DFT results

* cubic AuPt7 (space group Fm-3m): r2SCAN E_form 0.0 eV per atom